aqueous-phase Si–O bond scission in the SiO2 cluster model Si(OSiH3)F2-OSiH3 by HF in the presence of H3PO4 (3 further explicit waters, etchant at 1 mol/L, its parts already together, associative path) was studied in ωB97M-V/SMD//B3LYP-D4 (remark: this method missed its lab check; the change with temperature is unreliable), where its ΔG‡ at 80 °C (maximum rise in G from the reactants or any prior minimum) equals 65.4 kJ/mol, its log10 of the per-bond transition state theory rate in s⁻¹ at 80 °C with 1 M preformed etchant complex equals 3.2, its ΔG‡ at 160 °C (maximum rise in G from the reactants or any prior minimum) equals 82.9 kJ/mol and its log10 of the per-bond transition state theory rate in s⁻¹ at 160 °C with 1 M preformed etchant complex equals 3.0.

water attack facilitated by H3PO4(aq) on the SiN_x model cluster Si(NH2)2(OH)-NH2 with rupture of the Si–N bond (3 further explicit waters, etchant at 1 mol/L, associative path) was studied in ωB97M-V/SMD//B3LYP-D4 (remark: this method missed its lab check; the change with temperature is unreliable; ωB97M-V's Si-N barriers are far below those from measured etch rates), where its ΔG‡ at 80 °C (maximum rise in G from the reactants or any prior minimum) equals 32.5 kJ/mol, its base-10 logarithm of the per-bond Eyring rate in s⁻¹ at 80 °C and an etchant concentration of 1 mol L⁻¹ equals 8.1, its ΔG‡ at 160 °C (maximum rise in G from the reactants or any prior minimum) equals 33.2 kJ/mol and its base-10 logarithm of the per-bond Eyring rate in s⁻¹ at 160 °C and an etchant concentration of 1 mol L⁻¹ equals 9.0.

Within ωB97M-V/SMD//B3LYP-D4, the aqueous cleavage of the Si-H bond of Si(SiH3)3-H (a cluster model of silicon) by two HF (3 further explicit waters, etchant at 1 mol/L, its parts already together, direct path with no adduct) (remark: this method missed its lab check; the change with temperature is unreliable) is found to have a ΔG‡ at 80 °C (maximum rise in G from the reactants or any prior minimum) of 111.3 kJ/mol and a log10 of the per-bond transition state theory rate in s⁻¹ at 80 °C with 1 M preformed etchant complex of -3.6.

hydrolysis of the Si–N bond in the silicon nitride cluster model Si(NH2)2F-NHSiH3 by water in aqueous solution (4 further explicit waters, in pure water, associative path) was studied in ωB97M-V/SMD//B3LYP-D4 (remark: this method missed its lab check; the change with temperature is unreliable; ωB97M-V's Si-N barriers are far below those from measured etch rates), where its ΔG‡ at 80 °C (maximum rise in G from the reactants or any prior minimum) equals 70.8 kJ/mol, its log10(k_Eyring/s⁻¹) per bond at 80 °C in pure water equals 2.4, its ΔG‡ at 160 °C (maximum rise in G from the reactants or any prior minimum) equals 87.8 kJ/mol and its log10(k_Eyring/s⁻¹) per bond at 160 °C in pure water equals 2.4.

hydrolysis of the Sn–O bond in the SnO2 cluster model Sn(OH)2F-OSn(OH)3 by H2O in aqueous solution (3 further explicit waters, in pure water, hydrolysis) was studied in ωB97M-V/SMD//B3LYP-D4 (remark: this method missed its lab check; the change with temperature is unreliable; the metal has fewer neighbors than in many solids, so may react far more easily than its film; the metal may hold too few waters; ωB97M-V's barriers on metals are below measured ones; forms with a further bridge, which can be much lower, were left out), where its ΔG‡ at 80 °C (maximum rise in G from the reactants or any prior minimum) equals 45.1 kJ/mol, its log10(k_Eyring/s⁻¹) per bond at 80 °C in pure water equals 6.2, its ΔG‡ at 160 °C (maximum rise in G from the reactants or any prior minimum) equals 46.3 kJ/mol and its log10(k_Eyring/s⁻¹) per bond at 160 °C in pure water equals 7.4.

HF-induced Si–C bond scission in SiF3–CH3 (low-k OSG cluster model) in water (6 further explicit waters, etchant at 1 mol/L, associative path) was studied in ωB97M-V/SMD//B3LYP-D4 (remark: this method missed its lab check; the change with temperature is unreliable), where its ΔG‡ at 80 °C (maximum rise in G from the reactants or any prior minimum) equals 151.2 kJ/mol and its base-10 logarithm of the per-bond Eyring rate in s⁻¹ at 80 °C and an etchant concentration of 1 mol L⁻¹ equals -9.5.

Within ωB97M-V/SMD//B3LYP-D4, H2PO4⁻-assisted hydrolysis of the Si–O bond in Si(OSiH3)2(OH)-OSiH3 (SiO2 cluster model) in aqueous solution (3 further explicit waters, etchant at 1 mol/L, associative path) (remark: this method missed its lab check; the change with temperature is unreliable) is found to have a ΔG‡ at 80 °C (maximum rise in G from the reactants or any prior minimum) of 70.6 kJ/mol, a base-10 logarithm of the per-bond Eyring rate in s⁻¹ at 80 °C and an etchant concentration of 1 mol L⁻¹ of 2.4, a ΔG‡ at 160 °C (maximum rise in G from the reactants or any prior minimum) of 89.0 kJ/mol and a base-10 logarithm of the per-bond Eyring rate in s⁻¹ at 160 °C and an etchant concentration of 1 mol L⁻¹ of 2.2.

Within ωB97M-V/SMD//B3LYP-D4, acid hydrolysis of the Si–N bond of Si(OH)2-NH in the Si(OH)2NH(SiH2NH)3 ring (silicon nitride cluster model) with H3O⁺ in aqueous solution (3 further explicit waters, etchant at 1 mol/L, associative path) (remark: this method missed its lab check; the change with temperature is unreliable; ωB97M-V's Si-N barriers are far below those from measured etch rates) is found to have a ΔG‡ at 80 °C (maximum rise in G from the reactants or any prior minimum) of 53.4 kJ/mol, a base-10 logarithm of the per-bond Eyring rate in s⁻¹ at 80 °C and an etchant concentration of 1 mol L⁻¹ of 5.0, a ΔG‡ at 160 °C (maximum rise in G from the reactants or any prior minimum) of 71.2 kJ/mol and a base-10 logarithm of the per-bond Eyring rate in s⁻¹ at 160 °C and an etchant concentration of 1 mol L⁻¹ of 4.4.

the aqueous cleavage of the Hf-O bond of Hf(OH)3-OY(OH)2(H2O) (a cluster model of doped or mixed HfO2) by HCl (3 further explicit waters, etchant at 1 mol/L, its parts already together, a path on which the metal first binds the new group) was studied in ωB97M-V/SMD//B3LYP-D4 (remark: this method missed its lab check; the change with temperature is unreliable; the metal has fewer neighbors than in many solids, so may react far more easily than its film; the metal may hold too few waters; ωB97M-V's barriers on metals are below measured ones; forms with a further bridge, which can be much lower, were left out), where its ΔG‡ at 80 °C (maximum rise in G from the reactants or any prior minimum) equals 81.2 kJ/mol and its log10 of the per-bond transition state theory rate in s⁻¹ at 80 °C with 1 M preformed etchant complex equals 0.9.

the breaking of the silicon–oxygen bond of Si(OSiH3)F2-OSiH3, a cluster mimicking SiO2, by the F⁻ anion with the NH4⁺ cation in water (3 further explicit waters, etchant at 1 mol/L, its parts already together, associative path) was studied in ωB97M-V/SMD//B3LYP-D4 (remark: this method missed its lab check; the change with temperature is unreliable), where its ΔG‡ at 80 °C (maximum rise in G from the reactants or any prior minimum) equals 56.3 kJ/mol and its log10 of the per-bond transition state theory rate in s⁻¹ at 80 °C with 1 M preformed etchant complex equals 4.5.

the aqueous-phase reaction of Ge(OH)3-OH with F⁻ that breaks the Ge–O bond (3 further explicit waters, etchant at 1 mol/L, associative path) was studied in ωB97M-V/SMD//B3LYP-D4 (remark: this method missed its lab check; the change with temperature is unreliable), where its ΔG‡ at 80 °C (maximum rise in G from the reactants or any prior minimum) equals 81.6 kJ/mol and its base-10 logarithm of the per-bond Eyring rate in s⁻¹ at 80 °C and an etchant concentration of 1 mol L⁻¹ equals 0.8.

the aqueous-phase reaction of SiH3–NHSiH3 (hydrogen-rich nitride or polysilazane cluster model) with HF plus H3O⁺ that breaks the Si–N bond (3 further explicit waters, etchant at 1 mol/L, its parts already together, associative path) was studied in ωB97M-V/SMD//B3LYP-D4 (remark: this method missed its lab check; the change with temperature is unreliable; ωB97M-V's Si-N barriers are far below those from measured etch rates), where its ΔG‡ at 80 °C (maximum rise in G from the reactants or any prior minimum) equals 33.2 kJ/mol and its log10 of the per-bond transition state theory rate in s⁻¹ at 80 °C with 1 M preformed etchant complex equals 8.0.

the aqueous cleavage of the Si-Si bond of SiH2-SiH2 in the ring SiH2(SiH2)4 (a cluster model of amorphous silicon) by F⁻ (3 further explicit waters, etchant at 1 mol/L, associative path) was studied in ωB97M-V/SMD//B3LYP-D4 (remark: this method missed its lab check; the change with temperature is unreliable), where its ΔG‡ at 80 °C (maximum rise in G from the reactants or any prior minimum) equals 91.9 kJ/mol and its base-10 logarithm of the per-bond Eyring rate in s⁻¹ at 80 °C and an etchant concentration of 1 mol L⁻¹ equals -0.7.

the aqueous cleavage of the Si-N bond of Si(NHSiH3)2F-NHSiH3 (a cluster model of silicon nitride) by water (helped by HF) (3 further explicit waters, etchant at 1 mol/L, associative path) was studied in ωB97M-V/SMD//B3LYP-D4 (remark: this method missed its lab check; the change with temperature is unreliable; ωB97M-V's Si-N barriers are far below those from measured etch rates), where its free energy of activation ΔG_act (80 °C, max. rise from reactants or any prior minimum, even off-path) equals 70.5 kJ/mol and its base-10 logarithm of the per-bond Eyring rate in s⁻¹ at 80 °C and an etchant concentration of 1 mol L⁻¹ equals 2.4.

Within ωB97M-V/SMD//B3LYP-D4, the Si(GeH3)2F-H + CH3CO3H reaction in water (Si-H bond oxidation, SiGe cluster model) (3 further explicit waters, etchant at 1 mol/L, multistep oxidation) (remark: this method missed its lab check; the change with temperature is unreliable) is found to have a ΔG‡ at 80 °C (maximum rise in G from the reactants or any prior minimum) of 102.4 kJ/mol and a base-10 logarithm of the per-bond Eyring rate in s⁻¹ at 80 °C and an etchant concentration of 1 mol L⁻¹ of -2.3.

the aqueous cleavage of the Si-Si bond of SiH2(OH)-SiH3 (a cluster model of silicon) by OH⁻ (3 further explicit waters, etchant at 1 mol/L, associative path) was studied in ωB97M-V/SMD//B3LYP-D4 (remark: this method missed its lab check; the change with temperature is unreliable), where its ΔG‡ at 80 °C (maximum rise in G from the reactants or any prior minimum) equals 51.6 kJ/mol and its base-10 logarithm of the per-bond Eyring rate in s⁻¹ at 80 °C and an etchant concentration of 1 mol L⁻¹ equals 5.2.

Within ωB97M-V/SMD//B3LYP-D4, HF2⁻-mediated Hf–O bond scission in the HfO2 model cluster Hf(OH)3-OHf(OH)3 in water (3 further explicit waters, etchant at 1 mol/L, a path on which the metal first binds the new group) (remark: this method missed its lab check; the change with temperature is unreliable; the metal has fewer neighbors than in many solids, so may react far more easily than its film; the metal may hold too few waters; ωB97M-V's barriers on metals are below measured ones; forms with a further bridge, which can be much lower, were left out) is found to have a ΔG‡ at 80 °C (maximum rise in G from the reactants or any prior minimum) of 47.5 kJ/mol and a base-10 logarithm of the per-bond Eyring rate in s⁻¹ at 80 °C and an etchant concentration of 1 mol L⁻¹ of 5.8.

Within ωB97M-V/SMD//B3LYP-D4, the wet-etch step in which aqueous HF2⁻ cleaves SiH3-H at the Si-H bond (3 further explicit waters, etchant at 1 mol/L, associative path) (remark: this method missed its lab check; the change with temperature is unreliable) is found to have a ΔG‡ at 80 °C (maximum rise in G from the reactants or any prior minimum) of 76.6 kJ/mol and a base-10 logarithm of the per-bond Eyring rate in s⁻¹ at 80 °C and an etchant concentration of 1 mol L⁻¹ of 1.5.

the Si(OH)3-N(SiH3)2 + N(CH3)4⁺/OH⁻ reaction in water (Si–N cleavage, silicon nitride cluster model) (3 further explicit waters, etchant at 1 mol/L, its parts already together, associative path) was studied in ωB97M-V/SMD//B3LYP-D4 (remark: this method missed its lab check; the change with temperature is unreliable; ωB97M-V's Si-N barriers are far below those from measured etch rates), where its ΔG‡ at 80 °C (maximum rise in G from the reactants or any prior minimum) equals 63.1 kJ/mol and its log10 of the per-bond transition state theory rate in s⁻¹ at 80 °C with 1 M preformed etchant complex equals 3.5.

the aqueous cleavage of the Si-O bond of Si(OH)3-OSi(OH)F2 (a cluster model of SiO2) by HF with H3O⁺ (3 further explicit waters, etchant at 1 mol/L, its parts already together, associative path) was studied in ωB97M-V/SMD//B3LYP-D4 (remark: this method missed its lab check; the change with temperature is unreliable), where its ΔG‡ at 80 °C (maximum rise in G from the reactants or any prior minimum) equals 71.4 kJ/mol and its log10 of the per-bond transition state theory rate in s⁻¹ at 80 °C with 1 M preformed etchant complex equals 2.3.

Within ωB97M-V/SMD//B3LYP-D4, Ge–Sn bond oxidation in GeH2(OH)-SnH3 (GeSn cluster model) by aqueous H2O2 (3 further explicit waters, etchant at 1 mol/L, one-step oxidation) (remark: this method missed its lab check; the change with temperature is unreliable; B3LYP-D4 and ωB97M-V disagree, so the saddle may be misplaced; probably too high, as this functional overestimates saddles with a long O-O bond) is found to have a ΔG‡ at 80 °C (maximum rise in G from the reactants or any prior minimum) of 163.6 kJ/mol and a base-10 logarithm of the per-bond Eyring rate in s⁻¹ at 80 °C and an etchant concentration of 1 mol L⁻¹ of -11.3.

Within ωB97M-V/SMD//B3LYP-D4, the HF2⁻-induced splitting of the Si–Si linkage in Si(OH)3-SiH3 (a molecular model of silicon) in water with NH4⁺ present (3 further explicit waters, etchant at 1 mol/L, its parts already together, associative path) (remark: this method missed its lab check; the change with temperature is unreliable) is found to have a ΔG‡ at 80 °C (maximum rise in G from the reactants or any prior minimum) of 84.5 kJ/mol and a log10 of the per-bond transition state theory rate in s⁻¹ at 80 °C with 1 M preformed etchant complex of 0.4.

Within ωB97M-V/SMD//B3LYP-D4, the aqueous cleavage of the Si-O bond of Si(OH)2-O in the ring Si(OH)2O(SiH2O)2 (a cluster model of strained SiO2) by water (helped by H3PO4) (3 further explicit waters, etchant at 1 mol/L, associative path) (remark: this method missed its lab check; the change with temperature is unreliable) is found to have a ΔG‡ at 80 °C (maximum rise in G from the reactants or any prior minimum) of 96.0 kJ/mol, a base-10 logarithm of the per-bond Eyring rate in s⁻¹ at 80 °C and an etchant concentration of 1 mol L⁻¹ of -1.3, a ΔG‡ at 160 °C (maximum rise in G from the reactants or any prior minimum) of 115.0 kJ/mol and a base-10 logarithm of the per-bond Eyring rate in s⁻¹ at 160 °C and an etchant concentration of 1 mol L⁻¹ of -0.9.

Within ωB97M-V/SMD//B3LYP-D4, Si-C bond scission in Si(OSiH3)3-CH3 (low-k SiCOH cluster model) by aqueous OH⁻ in the presence of N(CH3)4⁺ (3 further explicit waters, etchant at 1 mol/L, its parts already together, associative path) (remark: this method missed its lab check; the change with temperature is unreliable) is found to have a ΔG‡ at 80 °C (maximum rise in G from the reactants or any prior minimum) of 138.0 kJ/mol and a log10 of the per-bond transition state theory rate in s⁻¹ at 80 °C with 1 M preformed etchant complex of -7.5.